DFT results

* gaseous SnCl4(NH3)⁺, doublet, cation of: amminetetrachlorotin: ωB97X-D3(BJ) maximum Cl–Sn–N valence angle 156 °